First-principles data

Crystal; Space group; System; Method; Calculated band-gap energy [eV]; observed
Ba3Sr3As2PBr3; No. 8; (010) biaxial strain, ε = +1.2%; hybrid DFT (HSE06); 2.05; -
Ta2HfW3; No. 65; -; hybrid DFT (HSE06); 0.00; -
CdNSe3; No. 148; -; r²SCAN+D4; 0.00; -
Nb2N; No. 194; -; hybrid DFT (HSE06); 0.00; Nb2N (phase not stated): band gap 0 eV (a metal, no gap)
K2Ba2BiSb; No. 115; (100) biaxial strain, ε = -0.75%; rev-vdW-DF2; 0.88; -
TiSn2O6; No. 162; -; DD-RSH-CAM; 5.18; -
tetragonal SrMoO4; -; (100) biaxial strain, ε = +4.5%; vdW-DF2; 3.73; -
ordered W0.75Mo0.25S1.25Se0.75; No. 156; uniaxially strained by +0.8% along [11-20]; r²SCAN+D3(BJ); 0.69; -